With r2SCAN+SOC, we obtain for Y₃Ge₂(1 0 1) surface in P4/mbm, #127 (3.7 Å thick film) a density of states within about 0.2 eV of the Fermi level of 0.948 states/eV per atom. Calculations on the (110) surface of Y2ZnIn in P4/mmm (7.6 Å film) with DFT (PBEsol) yield a work function of 3.71 eV. With r2SCAN+SOC, we obtain for V₁₁Pt(0 0 1) surface in Immm, #71 (12.4 Å thick film) (remark: doubtful: it includes the strain energy of another functional's geometry) a surface energy of 3.06 J/m². Calculations on Mg₄ScRh₅(1 1 0) surface in P4/mmm, #123 (4.4 Å thick film) with HSE06 hybrid DFT yield a density of states within about 0.2 eV of the Fermi level of 0.457 states/eV per atom. With DFT (PBEsol), we obtain for Y substituting for Sc in ScGeSe in P4/nmm (25% Y) a density of states within about 0.4 eV of the Fermi level of 0.414 states/eV per atom. With r2SCAN+SOC, we obtain for Pd₄Ag₂Cu₃ in C2/m, #12 a density of states within about 0.4 eV of the Fermi level of 0.485 states/eV per atom. Calculations on Y₄RuCu₂Zn(112̄0) surface in R3̄m, #166 (12.2 Å thick film) with r2SCAN meta-GGA yield a surface energy of 1.18 J/m². With DFT (PBEsol), we obtain for a neutral Nᵢ center in Ag₃Ga₂Al₆ in R3̄m, #166 (cell size N_atoms = 44) a density of states within about 0.4 eV of the Fermi level of 0.313 states/eV per atom.